Calculated properties

r2SCAN predicts that ordered In0.5Al0.5Sb in P-4m2, no. 115 (uniaxial [001] strain of +2.4%) has a lowest ω_opt(Γ) (< 0 if imaginary) of 54.54 1/cm.
SevenNet-l3i5+D3(BJ) (machine-learned potential) gives HfZrGe2O8 in I-4, no. 82 a lowest ω_opt(Γ) (< 0 if imaginary) of 142.1 1/cm.
PBEsol gives Ga2SbBi in R3m, no. 160 a lowest ω_opt(Γ) (< 0 if imaginary) of 34.16 1/cm.
PBEsol predicts that TiVC2 in P4/mmm, no. 123 has a lowest ω_opt(Γ) (< 0 if imaginary) of 290.6 1/cm.